Computed values

short-circuited Ru(0001)/Pca2_1-Hf0.5Zr0.5O2(111)/Ru(0001) heterostructure, 10 cation planes thick, ordered alloy, hcp Ru strained to fit the film, abrupt single-domain model, polarization counted from cubic fluorite, planes counted from the interface that the polarization points away from / r²SCAN+rVV10 (remark: not checked against measurements) / out-of-plane polar cation-anion offset in cation plane 1: 0.16 Å / out-of-plane polar cation-anion offset in cation plane 2: 0.18 Å / out-of-plane polar cation-anion offset in cation plane 3: 0.18 Å / out-of-plane polar cation-anion offset in cation plane 4: 0.18 Å / out-of-plane polar cation-anion offset in cation plane 5: 0.18 Å / out-of-plane polar cation-anion offset in cation plane 6: 0.18 Å
tetragonal BaTiO3(001) film (space group P4mm) between two short-circuited RuO2-terminated SrRuO3(001) electrodes, 21 cation planes thick, ending in BaO, cubic perovskite SrRuO3 strained to fit the film, abrupt single-domain model, planes counted from the interface that the polarization points away from / r²SCAN+rVV10 (remark: not checked against measurements) / out-of-plane polar cation-anion offset in cation plane 1: 0.05 Å / out-of-plane polar cation-anion offset in cation plane 2: 0.09 Å / out-of-plane polar cation-anion offset in cation plane 3: 0.08 Å / out-of-plane polar cation-anion offset in cation plane 4: 0.10 Å / out-of-plane polar cation-anion offset in cation plane 5: 0.08 Å / out-of-plane polar cation-anion offset in cation plane 6: 0.10 Å
a shorted capacitor of tetragonal (P4mm) BaTiO3 (001) between MoO2-ended SrMoO3(001) electrodes, 17 cation planes thick, ending in BaO, cubic perovskite SrMoO3 strained to fit the film, abrupt single-domain model, planes counted from the interface that the polarization points away from / r²SCAN+rVV10 (remark: not checked against measurements) / out-of-plane polar cation-anion offset in cation plane 1: 0.11 Å / out-of-plane polar cation-anion offset in cation plane 2: 0.10 Å / out-of-plane polar cation-anion offset in cation plane 3: 0.10 Å / out-of-plane polar cation-anion offset in cation plane 4: 0.10 Å / out-of-plane polar cation-anion offset in cation plane 5: 0.09 Å / out-of-plane polar cation-anion offset in cation plane 6: 0.10 Å
shorted HfO2-based FeCAP (Pca21 phase, (111) orientation) with Cu(111) electrodes, 6 cation planes thick, fcc Cu strained to fit the film, abrupt single-domain model, polarization counted from cubic fluorite, planes counted from the interface that the polarization points away from / r²SCAN+rVV10 (remark: not checked against measurements; the electrode is strained by up to 6.2%; an electrode reconstructed) / out-of-plane polar cation-anion offset in cation plane 1: 0.14 Å / out-of-plane polar cation-anion offset in cation plane 2: 0.16 Å / out-of-plane polar cation-anion offset in cation plane 3: 0.16 Å / out-of-plane polar cation-anion offset in cation plane 4: 0.16 Å / out-of-plane polar cation-anion offset in cation plane 5: 0.16 Å / out-of-plane polar cation-anion offset in cation plane 6: 0.19 Å
a shorted capacitor of tetragonal (P4mm) PbTiO3 (001) between Pt(001) electrodes, 17 cation planes thick, ending in PbO, at -2% biaxial strain, fcc Pt strained to fit the film, abrupt single-domain model, planes counted from the interface that the polarization points away from / r²SCAN+rVV10 (remark: not checked against measurements) / out-of-plane polar cation-anion offset in cation plane 1: 0.53 Å / out-of-plane polar cation-anion offset in cation plane 2: 0.42 Å / out-of-plane polar cation-anion offset in cation plane 3: 0.59 Å / out-of-plane polar cation-anion offset in cation plane 4: 0.43 Å / out-of-plane polar cation-anion offset in cation plane 5: 0.60 Å / out-of-plane polar cation-anion offset in cation plane 6: 0.43 Å
a shorted capacitor of tetragonal (P4mm) PbTiO3 (001) between SrO-ended SrRuO3(001) electrodes, 17 cation planes thick, ending in TiO2, at -2% biaxial strain, cubic perovskite SrRuO3 strained to fit the film, abrupt single-domain model, planes counted from the interface that the polarization points away from / r²SCAN+rVV10 (remark: not checked against measurements) / out-of-plane polar cation-anion offset in cation plane 1: 0.32 Å / out-of-plane polar cation-anion offset in cation plane 2: 0.34 Å / out-of-plane polar cation-anion offset in cation plane 3: 0.30 Å / out-of-plane polar cation-anion offset in cation plane 4: 0.34 Å / out-of-plane polar cation-anion offset in cation plane 5: 0.30 Å / out-of-plane polar cation-anion offset in cation plane 6: 0.34 Å
shorted Hf0.5Zr0.5O2-based FeCAP (Pca21 phase, (111) orientation) with Rh(111) electrodes, 6 cation planes thick, ordered alloy, fcc Rh strained to fit the film, abrupt single-domain model, polarization counted from cubic fluorite, polarized from bottom to top, with one O vacancy just under cation plane 2 from the bottom (by its place in the cubic fluorite), on a site that is fourfold in the bulk, one per 45 Å², neutral cell, planes counted from the interface that the polarization points away from / r²SCAN+rVV10 (remark: not checked against measurements; the defect is spread over several sites) / out-of-plane polar cation-anion offset in cation plane 1: -0.18 Å / out-of-plane polar cation-anion offset in cation plane 2: 0.12 Å / out-of-plane polar cation-anion offset in cation plane 3: 0.18 Å / out-of-plane polar cation-anion offset in cation plane 4: 0.19 Å / out-of-plane polar cation-anion offset in cation plane 5: 0.19 Å / out-of-plane polar cation-anion offset in cation plane 6: 0.25 Å
a shorted capacitor of wurtzite Al0.67Sc0.33N (0001) between Pt(111) electrodes, 8 cation planes thick, ordered alloy with zigzag chains of the rarer cation, fcc Pt strained to fit the film, abrupt single-domain model, with 2/3 N added for each outermost cation at its top interface, polarized toward the top interface, planes counted from the interface that the polarization points away from / r²SCAN+rVV10 (remark: not checked against measurements) / out-of-plane polar cation-anion offset in cation plane 1: 0.44 Å / out-of-plane polar cation-anion offset in cation plane 2: 0.52 Å / out-of-plane polar cation-anion offset in cation plane 3: 0.51 Å / out-of-plane polar cation-anion offset in cation plane 4: 0.51 Å / out-of-plane polar cation-anion offset in cation plane 5: 0.51 Å / out-of-plane polar cation-anion offset in cation plane 6: 0.50 Å
a shorted capacitor of tetragonal (P4mm) BaTiO3 (001) between Co-ended CoAl(001) electrodes, 17 cation planes thick, ending in TiO2, CsCl-type CoAl strained to fit the film, abrupt single-domain model, planes counted from the interface that the polarization points away from / r²SCAN+rVV10 (remark: not checked against measurements) / out-of-plane polar cation-anion offset in cation plane 1: 0.09 Å / out-of-plane polar cation-anion offset in cation plane 2: 0.08 Å / out-of-plane polar cation-anion offset in cation plane 3: 0.12 Å / out-of-plane polar cation-anion offset in cation plane 4: 0.10 Å / out-of-plane polar cation-anion offset in cation plane 5: 0.12 Å / out-of-plane polar cation-anion offset in cation plane 6: 0.10 Å
short-circuited Cu(001)/wurtzite AlN(0001)/Cu(001) capacitor, 8 cation planes thick, fcc Cu strained to fit the film, abrupt single-domain model, planes counted from the interface that the polarization points away from / r²SCAN+rVV10 (remark: not checked against measurements; the electrode is strained by up to 6.4%) / out-of-plane polar cation-anion offset in cation plane 1: 0.55 Å / out-of-plane polar cation-anion offset in cation plane 2: 0.57 Å / out-of-plane polar cation-anion offset in cation plane 3: 0.58 Å / out-of-plane polar cation-anion offset in cation plane 4: 0.57 Å / out-of-plane polar cation-anion offset in cation plane 5: 0.57 Å / out-of-plane polar cation-anion offset in cation plane 6: 0.57 Å
short-circuited Mo(110)/wurtzite AlN(0001)/Mo(110) capacitor, 6 cation planes thick, bcc Mo strained to fit the film, abrupt single-domain model, planes counted from the interface that the polarization points away from / r²SCAN+rVV10 (remark: not checked against measurements) / out-of-plane polar cation-anion offset in cation plane 1: 0.61 Å / out-of-plane polar cation-anion offset in cation plane 2: 0.60 Å / out-of-plane polar cation-anion offset in cation plane 3: 0.60 Å / out-of-plane polar cation-anion offset in cation plane 4: 0.60 Å / out-of-plane polar cation-anion offset in cation plane 5: 0.60 Å / out-of-plane polar cation-anion offset in cation plane 6: 0.64 Å
tetragonal PbZr0.5Ti0.5O3(001) film (space group P4mm) between two short-circuited SrO-terminated SrRuO3(001) electrodes, 17 cation planes thick, ending in (Zr,Ti)O2, ordered alloy, cubic perovskite SrRuO3 strained to fit the film, abrupt single-domain model, planes counted from the interface that the polarization points away from / r²SCAN+rVV10 (remark: not checked against measurements) / out-of-plane polar cation-anion offset in cation plane 1: 0.32 Å / out-of-plane polar cation-anion offset in cation plane 2: 0.35 Å / out-of-plane polar cation-anion offset in cation plane 3: 0.28 Å / out-of-plane polar cation-anion offset in cation plane 4: 0.36 Å / out-of-plane polar cation-anion offset in cation plane 5: 0.28 Å / out-of-plane polar cation-anion offset in cation plane 6: 0.37 Å